First-principles data

Co2PdCuO (P4/mmm); GGA-PBEsol; computed band gap 0.0 eV
Pt4Pd5Ge4 (I4/m); r2SCAN meta-GGA; computed band gap 0.0 eV
zirconium trisulfide (ZrS₃) (P2₁/m); HSE06+D3; computed band gap 2.0 eV [observed: optical gap 2.2 eV (ZrSe3 type, optical absorption)]
ScHf₅C₆(010) (C2/m), 14.7-Å-thick slab; GGA-PBEsol; computed band gap 0.0 eV
BaZnGe (Cmcm); HSEsol; computed band gap 0.0 eV
PtCu(110) (Pmc2₁), 11.4-Å-thick slab; HSE06 hybrid DFT; computed band gap 0.0 eV
rutile lead dioxide(110), 14.1-Å-thick slab; HSE06 hybrid DFT; computed band gap 0.7 eV [observed: bulk PbO2 (β, P42/mnm): optical gap 1.7 eV]
Ga₂AlP₃(010) (Cc), 11.6-Å-thick slab; HSEsol; computed band gap 1.8 eV